First-principles data

[M05-2X] C14H30Cl2N4O8 [P1, No. 1], at 1 GPa: computed smallest direct gap = 8.929 eV
[DFT (PBEsol)] KLaSn2O6 [P4/mmm] (remark: without LO-TO splitting): highest zone-center phonon frequency = 732 cm⁻¹
[rSCAN] MgCdZn2O4 [Pmm2, No. 25] (remark: doubtful: it includes the strain energy of another functional's geometry): formation energy = -1.84 eV per atom
[PBEsol+SOC] MgScIr4 [F-43m, No. 216], on the lattice of MgYIr4: computed band gap = 0.00 eV